First-principles data

HISS run on Si-site vacancy close to the interface of a HfO2/SiO2 bilayer on Si(110), 0.8 Å into the Si from interface 1, the upper (110) face of Si against SiO2, at a site bonded to 1 O + 3 Si (remark: one site in one model; includes a wider rearrangement of the stack; the carrier is trapped on other atoms nearby; the same calculation in HSE06 missed its lab check) finished: effective U for charge state 0 = 1.56 eV, effective U for charge state -1 = 0.16 eV
optB88-vdW//rev-vdW-DF2 run on SiH3Cl adsorbed on Si-terminated Mo3Si(110) precovered with 17.7 F per nm², 1.35 nm² surface supercell (remark: the same calculation in rev-vdW-DF2 missed its lab check on clean surfaces; the surface itself rearranges; it binds differently on the clean surface) finished: ΔE_ads relative to the clean surface (positive = weaker adsorption) = 1.06 eV
r²SCAN+rVV10 run on Mo(110) with one threefold-site O atom per two top-layer Mo atoms (2×1 periodicity), Cl atom (in Cl4W; bonded to W, and to 2 Mo of the surface) of reacted WCl5 (split into Cl4W (on Mo and O) and Cl (on Mo)), adsorption density 0.89 nm⁻² (remark: other products may be lower) finished: length of the Cl–W bond = 2.54 Å, minimum adsorbate–substrate bond length d(Cl–Mo) = 2.50 Å, d_max(Cl–Mo) to the surface = 2.74 Å, vertical distance above the highest heavy atom of the adsorbate-free surface = 1.1 Å
r²SCAN+rVV10//rev-vdW-DF2 run on SiH2Cl2 adsorbed on Si-terminated NiSi2(111) precovered with 8.7 Cl per nm², 1.15 nm² surface supercell (remark: the same calculation in rev-vdW-DF2 missed its lab check on clean surfaces; the surface itself rearranges) finished: chemisorption or physisorption energy (negative if bound) = -0.25 eV, ΔE_ads relative to the clean surface (positive = weaker adsorption) = 0.11 eV
r²SCAN+rVV10 run on hydroxylated In2O3 (bixbyite) (111), 3.4 bridging OH/nm^2, reaction OH* + phenol → OPh* + H2O (surface group's replacement), surface cell area 1.78 nm² (remark: not checked against measurements; the product isn't quite the equation's) finished: reaction energy after desorption of the gaseous product, relative to the separated reactants = -0.59 eV, E(adsorbed products) − E(separated reactants), before desorption = -1.84 eV, desorption energy of the gaseous product = 1.25 eV
hybrid DFT (HSE06) run on substitutional fluorine impurity (F_O) in amorphous In-Ga-Zn-O of composition In:Ga:Zn = 1:1:4, O site originally coordinated by Ga (1.82 Å) and two Zn (1.90 and 1.94 Å) (remark: a learned potential made the glass; not checked against measurements; one site in one model) finished: Fermi level, counted upwards from the conduction band minimum, at which the ion takes two electrons and parts into a neutral O vacancy and a distant ion (charge +1) = 0.56 eV
HSE06 on r²SCAN geometries run on amorphous Ga-Zn oxide (Ga:Zn = 1:1), Zn atom (neighbours O at 1.95, 2.00 and 2.00 Å; H at 1.73 Å; nearest metal Ga at 2.93 Å; 1.73 Å from the defect) at an O vacancy holding one H (charge +1; as H on metal; the missing O was bonded to 1 Ga and 3 Zn; nearest metals Zn at 1.7 Å, Zn at 2.0 Å, Ga at 2.1 Å, Zn at 2.9 Å and Ga at 3.4 Å) (remark: such values missed their lab check; a learned potential made the glass) finished: ⁶⁷Zn quadrupolar coupling constant C_Q = 25.1 MHz, EFG asymmetry parameter η = 0.47
PBEsol on rescaled r²SCAN geometries run on TaN in P-6m2, cleavage through a sheet of Al on Ta sites in the (10-10) plane, WC-type structure, 2.95 Al per nm² or 1 per 4 primitive cells of the plane, neutral cell, cut between atomic planes 1.70 Å apart, with N outermost on one side and Ta on the other (remark: not checked against measurements; may be of another magnetic state) finished: change in work of separation per Al solute atom vs. the undoped crystal, without surface relaxation = -2.51 eV, maximum traction under rigid separation (estimated at the r2SCAN peak-traction opening) = 50.2 GPa, peak traction change Δσ_max/σ_max,0 relative to the pure crystal (estimated at the r²SCAN peak opening) = -20.3 %
harmonic transition-state theory on optB88-vdW//rev-vdW-DF2 run on the reaction Ni(Me-amd)2* → Ni(Me-amd)* + Me-amd* on Al/Ni-terminated NiAl(110) precovered with 7.3 CH3 per nm², 1.64 nm² cell, Me-amd: N,N'-dimethylacetamidinate (remark: the same calculation in rev-vdW-DF2 missed its lab check on clean surfaces' barriers; any barrier to entering the layer is left out; may be too fast, as any rise to the separated fragments isn't counted) finished: log10(reaction probability per collision from the gas) at 300 °C, site blocking by the layer ignored = -1.6
transition-state theory on rev-vdW-DF2//r²SCAN+rVV10 run on otherwise clean Si(001)-2×1, reaction CH3* → CH2* + H* (decomposition of an adsorbed fragment; the group's H moves to a surface Si atom that is bonded to its site, and its C atom bonds to a surface Si atom that is bonded to its site) at neighbouring atoms of two dimers in one row (Si-CH3 and Si-H), 2.36 nm² surface cell (remark: r2SCAN+rVV10 missed its lab check on barriers; a state with two lone dangling bonds may have a lower, spin-polarized form) finished: decimal log of the per-second rate constant for surmounting the reaction barrier at 400 °C = 1.0, decimal log of the per-second rate constant for surmounting the reaction barrier at 600 °C = 3.7, decimal log of the per-second rate constant for surmounting the reaction barrier at 800 °C = 5.4, decimal log of the per-second rate constant for surmounting the reaction barrier at 1000 °C = 6.6
HSEsol run on m-zirconium oxide, yttrium–tantalum complex (Y_Zr–Ta_Zr), most stable configuration of each charge state (remark: the supercell may bias an open shell's anisotropy; not checked against measurements) finished: P_min (q = -1, EF at VBM), lowest principal value of the elastic dipole tensor Pij (P > 0 for expansion) = 3.3 eV, intermediate principal double-force moment of the defect (elastic dipole, positive = expansive), charge -1, Fermi level at the top of the valence band = 4.0 eV, maximum principal elastic dipole, charge -1, EF − E_VBM = 0 (positive for expansion) = 8.6 eV
r²SCAN on HSE06 geometries run on HfZrO4 in Pc, W on Hf's site next to interstitial H, polar orthorhombic phase, Hf and Zr in alternate (001) planes, charge -1, spin 1, about C1 symmetry, nucleus: O with 2 Zr at 2.01 to 2.14 Å, 1 W at 2.05 Å and 1 H at 2.30 Å, 2.05 Å from the atom with the most spin finished: Voronoi atomic spin population ρ = 0.101 electrons
DFT (r2SCAN) run on amorphous In-Zn mixed oxide with a molar In-to-Zn ratio of 1:2, O atom (bonded to 1 In and 3 Zn at 1.93 to 2.14 Å), melt-quench model no. 6, without defects (remark: such values missed their lab check; a learned potential made the glass) finished: ¹⁷O quadrupole coupling C_Q (eQV_zz/h) = 2.27 MHz, EFG asymmetry parameter η = 0.49
transition-state theory on r²SCAN+rVV10 run on Si0.5Ge0.5(100)-(2×1), with one H on each dimer atom, etch step (*GeH)(*Si)2Si(OH) + H2O(g) → (*GeH)(*Si)Si(OH)2 + *SiH (H2O breaking the Si-Si back bond), at the Si that starts bonded to O at 1.66, Si at 2.35, Si at 2.36 and Ge at 2.47 Å, whose 2.36 Å bond breaks, 1.22 nm² cell (remark: this method missed its lab check on barriers; one random arrangement of the alloy) finished: log10(r/s⁻¹) for barrier crossing per vacant site from the gas at 1 Torr and 25 °C = -15.9, log10(r/s⁻¹) for barrier crossing per vacant site from the gas at 1 Torr and 250 °C = -8.3, log10(r/s⁻¹) for barrier crossing per vacant site from the gas at 1 Torr and 600 °C = -4.1, log10 of the forward rate constant (s⁻¹) at 25 °C, starting from the adsorbed reactant = -13.9, log10 of the forward rate constant (s⁻¹) at 250 °C, starting from the adsorbed reactant = -3.2, log10 of the forward rate constant (s⁻¹) at 600 °C, starting from the adsorbed reactant = 2.5
harmonic transition-state theory on RPBE//rev-vdW-DF2 run on Zn(C2H5)2(a) + WO2Cl2(a) → Zn(C2H5)2Cl(a) + WO2Cl(a) on a W(110) surface (remark: a bond is so stretched that an adsorbate may be little more than its pieces; the path's real top is probably higher; only an estimate, as no saddle converged) finished: log10 of the reverse rate coefficient in s⁻¹ per surface site at 300 °C, for unit coverages of the reacting species = -2.5
RPBE//r²SCAN+rVV10 run on (10-10) surface of LaCl3, ligand transfer Cl* + Zn(C2H5)2 → C2H5* + ZnCl(C2H5), which hands C2H5 to a top La atom (originally bonded to 8 Cl), surface unit cell of 1.96 nm² (remark: r2SCAN+rVV10 missed its lab check on barriers; a lower path may exist) finished: activation barrier relative to the adsorbed state = 0.98 eV, ETS − E_separated reactants = 1.38 eV, reverse barrier height referenced to the adsorbed products = 0.02 eV, Ea,overall (largest rise from any state to a later one, incl. desorption) = 1.38 eV
rev-vdW-DF2 run on a 2-atom Ti cluster on hydroxylated α-Al2O3(0001), with 15.3 bridging OH per nm², lowest form found, including any reaction with the surface (remark: the same calculation in r2SCAN+rVV10 missed its lab check; it reacts with the surface, and a lower structure may well be missing) finished: ΔE per atom relative to bulk metal = 0.41 eV, per-atom atomization energy of the supported cluster, to free atoms and the bare surface = 4.98 eV
DFT-PBEsol run on carbon in Fd-3m, iron interstitial (Fe_i), charge state +2 (remark: from a small supercell, whose images affect the defect strongly) finished: smallest eigenvalue of the on-site force-constant matrix of Fe = 51.7 eV/Å², on-site force constant of Fe along the intermediate principal axis = 53.3 eV/Å², Fe self-force constant along the stiffest principal axis = 53.3 eV/Å²
PBEsol on HSE06 geometries run on magnesium monoxide, vacancy–boron complex (Va_O–B_Mg), charge +2, spin 1/2, about Cs symmetry, nucleus: O with 6 Mg at 2.08 to 2.13 Å, 2.08 Å from the atom with the most spin, mean of 2 alike finished: ¹⁷O A_iso = -19.7 MHz, ¹⁷O anisotropic hfi parameter (A∥ − a)/2 = -3.17 MHz, ¹⁷O nuclear quadrupole coupling e²Qq/h = -0.49 MHz, Voronoi atomic spin population ρ = 0.023 electrons
ωB97M-V/C-PCM//B3LYP-D4 with no outer waters run on reaction of [Co(H2PO4)(H2O)5]²⁺ with H2PO4⁻ in water to give [Co(H2PO4)2(H2O)4]⁺ and H2O, ligand, in any protonation state: phosphate (remark: the same calculation in ωB97M-V/SMD missed its lab check) finished: log stability constant (log₁₀ K) at 25 °C = 17.9
DFT (r2SCAN) run on scandium trialuminide in Pm-3m, vacancy–boron complex (Va_Sc–B_i) (remark: not checked against measurements) finished: ΔEf relative to the most stable B site (Al-rich limit set by E_f = 0 for a native defect) = 0.05 eV, ΔEf relative to the most stable B site (Sc-rich limit set by E_f = 0 for a native defect) = 2.65 eV, formation energy relative to the most stable B site, at the midpoint of the chemical potential range = 1.35 eV
rev-vdW-DF2//r²SCAN+rVV10 run on otherwise H-covered Ge(001)-2×1, reaction SiH3* + H* → SiH2* + H2(g) (elimination from an adsorbed fragment; the group's H leaves with the other site's H) at neighbouring atoms of two dimers in one row (Ge-SiH3 and Ge-H), 2.56 nm² cell (remark: not checked against measurements) finished: overall reaction energy, products separated = 0.86 eV, reaction energy ΔE before by-product desorption, products adsorbed = 0.80 eV
HSE06 on r²SCAN geometries run on a-InGaZnO4 at a low density of 4.75 g/cm³, In atom (bonded to 5 O; 3.60 Å from the defect) at an O vacancy with one H 4.1 Å away (charge +1; as H on metal; the missing O was bonded to 2 Ga and 1 Zn; the metals nearest to the vacant site are Zn at 2.0 Å, Ga at 2.5 Å, Ga at 3.3 Å, In at 3.6 Å and In at 3.7 Å) (remark: such values missed their lab check, which had only other elements; a learned potential made the glass; includes a lasting rearrangement of the glass) finished: ¹¹⁵In NQCC (C_Q) = 92 MHz
optB86b-vdW on r²SCAN geometries run on Al1 Ir1 in Pm-3m, vacancy-assisted antimony migration, on the Al sublattice, in a pair with one Al vacancy (remark: the same calculation in r2SCAN missed its lab check; may not be converged with the cell's size; an upper bound) finished: extrinsic diffusion activation energy (fixed vacancy concentration) = 1.27 eV
TASK run on Y replacing Hf near the interface of an amorphous HfO2 layer on amorphous InGaZn4O7, interface 1, depth 0.7 Å into a-HfO2, 5 oxygen neighbors (remark: one site in one model; involves a charge at which the stack's own anions bond to each other; the same calculation in HSE06 missed its lab check) finished: effective U for charge state 0 = 0.00 eV
DFT (r2SCAN) run on (0001) molybdenum monocarbide surface in P-6m2, structure type: WC, slab: 16.9 Å, cell: 1×1 (relaxed), plane spacing at cut: 1.41 Å, terminations: Mo (one side) and C (other side) finished: E_vac − EF (on the side cut with Mo outermost) = 4.8 eV, E_vac − EF (on the side cut with C outermost) = 6.3 eV
G0W0 from r²SCAN + r²SCAN relaxation energies run on ferroelectric orthorhombic hafnium dioxide, aluminum interstitial (Al_i) (remark: a lower state may be missing; a charge may not be stable; the host's gap may be too narrow; the carriers probably lie mostly on the host's atoms; not converged with the cell's size; not checked against measurements) finished: (2-/3-) level relative to the valence band maximum = 5.66 eV
r²SCAN+rVV10 run on a-SiO2 with OH coverage of 4.1 nm⁻², C atom (in C3H9OSi; bonded to 3 H and C) of the adsorbed product of the step O-H* + SiHMe(OEt)2 → O-SiHMe(OEt)* + EtOH, adsorption density 0.69 nm⁻² (remark: one small patch, and a learned potential made the glass; the surface is metastable, as it has a lower form; the product may have lower forms) finished: length of the C–H bond = 1.09 Å, carbon–carbon bond length = 1.51 Å, vertical distance above the highest heavy atom of the adsorbate-free surface = -0.3 Å
HISS run on V_O near the interface of orthorhombic HfO2 with its (100) face on amorphous Al2O3, 5.8 Å into the orthorhombic HfO2 from interface 2, at a site bonded to 3 Hf, Fermi level at the VBM of orthorhombic HfO2, against O2 molecules (remark: one site in one model; not checked against measurements) finished: E^f (q = +2) = -2.07 eV, E^f (q = +1) = 2.22 eV, E^f (q = 0) = 7.01 eV, E^f (q = -1) = 13.22 eV, E^f (q = -2) = 19.35 eV
B3LYP-D4/C-PCM run on aqueous reaction Si(NH2)(OH)2-N(SiH3)2 + H2F3⁻ (Si–N scission, SiN_x cluster model), with 3 extra explicit water molecules and 1 M etchant, via an associative route (remark: this method missed its lab check; probably overstates the barrier, as another protonated group would leave first; ωB97M-V's Si-N barriers are far below those from measured etch rates) finished: ΔG at 25 °C from the lower to the upper of the two points defining the ωB97M-V barrier = 27.6 kJ mol⁻¹
rev-vdW-DF2 run on reaction Ir(cod)(Cp)* → Ir(Cp)* + cod* on Ir(111) precovered with 7.4 O per nm², 1.61 nm² cell, cod: 1,5-cyclooctadiene (remark: this method missed its lab check on clean surfaces' barriers; DFT didn't follow the whole path) finished: ETS − EIS, with the adsorbed reactant as initial state = 1.47 eV
DFT-PBEsol run on one adsorbed Re atom on an Ti(0001) substrate (remark: the program warned about an electronic state) finished: d(ad–Ti), shortest, most stable site = 2.32 Å, perpendicular height over the clean surface's highest atom, in the most favorable site = 1.53 Å, abs(ms) of the adatom from Hirshfeld partitioning, lowest-energy adsorption site = 0.01 μB